Crystal & Space group & Functional & Net moment [μB/atom] \\
\hline
Hf5Hg3N3 & P3m1 & r²SCAN & 0.00 \\